{"formula": "Ca2YVO6", "sg": "P21/c", "xc": "r2SCAN + SOC", "valence spin splitting [meV]": 0.00, "valence spin splitting coefficient α [eV Å]": 0.00, "conduction spin splitting [meV]": 0.00, "conduction spin splitting coefficient α [eV Å]": 0.00}